DFT results

Crystal, Symmetry, System, Theory, Remark, Result, experimental value
ZnSiP₂ (zinc silicon phosphide), R3m, -, DFT-PBEsol, -, heat of formation -0.19 eV per atom, ZnSiP2 (I-42d): formation enthalpy = -123.9 kJ/mol
Y₆Ru₄ZnCd, P4/mmm, "(1,1) superlattice", DFT-r2SCAN, "doubtful: differences from other cells or methods may come from unequal k-meshes, smearings or other settings", DOS near EF (about ±0.4 eV) 0.600 states/eV per atom, -
KNaNb2O6, P4/mmm, 1 + 1 superlattice, evGW@r2SCAN, "doubtful: differences from other cells or methods may come from unequal k-meshes, smearings or other settings", theoretical energy gap 3.16 eV, -
Au₂MnRhS₄, P2/c, "(2,2) superlattice", optPBE-vdW, -, DOS near EF (about ±0.4 eV) 0.420 states/eV per atom; spin polarisation in the vicinity of the Fermi level -71.65 %; largest on-site spin moment 1.932 μB, -